Simulation summary

## P4/nmm CuMnAs(001) on I4/mcm Ir3Si(001)
r2SCAN+rVV10 results
work per unit area to separate the interface into two free surfaces: 4.93 J/m2
smallest cross-interface atomic separation: 2.53 Å
V_CPD: -0.42 eV

## P-3m1 PdTe2(0001) on Fm-3m Co2MnGa(111)
r2SCAN+rVV10 results
work per unit area to separate the interface into two free surfaces: 3.62 J/m2
smallest cross-interface atomic separation: 2.50 Å
V_CPD: 0.64 eV

## Re (0001)/ZnO (112̄0) interface
r2SCAN+rVV10 results
remark: the interface didn't stay intact; this method failed a lab check: a work of adhesion's change between two substrates
reversible work per unit area to separate the interface into two free surfaces: 1.95 J/m2
metal–substrate work of adhesion W_a (not exceeding 2σ_metal): 1.95 J/m2
equilibrium contact angle: 113 °

## W (110)/Re-terminated ReB₂ (0001) interface
r2SCAN+rVV10 results
remark: this method failed its lab check
reversible work per unit area to separate the interface into two free surfaces: 6.73 J/m2
metal–substrate work of adhesion W_a (not exceeding 2σ_metal): 6.73 J/m2
equilibrium contact angle: 44 °